First-principles data

Within r2SCAN+rVV10, a parallel bilayer of MoSe2 sliding from AbA BcB to AbA CaC stacking (sites lettered from the bottom, anions in capitals) (remark: this method missed its lab check) is found to have a Frenkel–Kontorova width of a shear-type domain wall of 4.06 nm.
Within transition-state theory on r2SCAN+rVV10, tetrakis(dimethylamido)hafnium adsorbed on a full inhibitor layer of butylphosphonic acid (bound by BuPO3H2 → PC4H10O3* + ½ H2; 5.6 per nm²), less one molecule per cell, on bare TiN(100) (1.78 nm² cell, gas at 10 Pa) (remark: not checked against measurements; with estimated vibrations) is found to have a log10(equilibrium coverage) of the molecularly adsorbed species at 250 °C, as a fraction of sites and with reactions neglected of -10.4.